Calculated properties

Within GGA-PBEsol, AgAlGeSe4 [I-4] is found to have a reciprocal of the direction-averaged inverse hole effective mass of 0.295 m_e, a G_Hill of 19.42 GPa, a Hill Young's modulus EH of 49.47 GPa, an elastic constant C11 of 51.97 GPa and an elastic constant C12 of 23.81 GPa.
Within GGA-PBEsol, Pb5S3Te2 [C2/m] is found to have a reciprocal of the direction-averaged inverse hole effective mass of 0.115 m_e, a G_Hill of 28.39 GPa, a Hill Young's modulus EH of 71.93 GPa, a Poisson's ratio (Hill) of 0.267 and an aggregate compressional wave velocity VP of 3.329 km/s.
K2PbGeBr6 [R3] was studied in GGA-PBEsol, where its reciprocal of the direction-averaged inverse hole effective mass equals 0.226 m_e, its G_Hill equals 7.12 GPa, its Hill Young's modulus EH equals 19.30 GPa, its elastic constant C11 equals 34.26 GPa and its elastic constant C12 equals 20.29 GPa.
Within r²SCAN, SrGa2S4 [I422] is found to have a reciprocal of the direction-averaged inverse hole effective mass of 0.867 m_e and a maximum zone-centre vibrational frequency of the computational cell of 401.6 cm⁻¹.